Within PET-OMat-S+D3(BJ) (machine-learned potential), H2ScBr5 (P1) is found to have a lowest optical phonon at the zone centre (negative if imaginary) of 46.73 cm⁻¹.

Within HSE06 hybrid DFT, Tl2HSI (P4mm) is found to have a lowest optical phonon at the zone centre (negative if imaginary) of 19.20 cm⁻¹.

ThCr2Si2-type SrCo2Si2 ((001) plane strained biaxially by +1%, remaining dimensions unchanged) was studied in HSE06 hybrid DFT, where its lowest optical phonon at the zone centre (negative if imaginary) equals 148.9 cm⁻¹.

Cu2SnTe3 (Imm2) ((001) plane strained biaxially by +1.6%, remaining dimensions unchanged) was studied in PET-MAD-S 1.6 (machine-learned potential), where its lowest optical phonon at the zone centre (negative if imaginary) equals 50.27 cm⁻¹.

Within r2SCAN+D4, LaLuCu2O2Se2 (P4mm) is found to have a lowest optical phonon at the zone centre (negative if imaginary) of 51.39 cm⁻¹, a mean electronic relative permittivity of 7.319 and a long-wavelength refractive index (mean over directions) of 2.705.

Within MACE-MPA-0 (machine-learned potential), Nb2TiAu2 (I4/mmm) is found to have a lowest optical phonon at the zone centre (negative if imaginary) of 93.07 cm⁻¹.

Within HSE06 hybrid DFT, η-AuSn4 (Ccce) is found to have a lowest optical phonon at the zone centre (negative if imaginary) of 33.28 cm⁻¹.

ordered Cd0.25Hg0.25Zn0.5S (R3m) (-1.5% axial strain in the [11-20] direction) was studied in Stillinger-Weber (force field), where its lowest optical phonon at the zone centre (negative if imaginary) equals 47.71 cm⁻¹.

Within r2SCAN meta-GGA, NaAg4I5 (I4/mmm) is found to have a lowest optical phonon at the zone centre (negative if imaginary) of 19.68 cm⁻¹, a mean electronic relative permittivity of 5.665 and a long-wavelength refractive index (mean over directions) of 2.380.

SrCd4Se2S3 (Immm) was studied in r2SCAN meta-GGA, where its lowest optical phonon at the zone centre (negative if imaginary) equals -76.20 cm⁻¹.

TiMoN2 (Pmmn) was studied in PET-OMat-S (machine-learned potential), where its lowest optical phonon at the zone centre (negative if imaginary) equals 208.8 cm⁻¹.

In5NP4 (Imm2) was studied in r2SCAN meta-GGA, where its lowest optical phonon at the zone centre (negative if imaginary) equals 55.16 cm⁻¹.